Computed values

TiMoB [Cmcm]
functional: r²SCAN+rVV10
magnetic moment: 0.00 μB per atom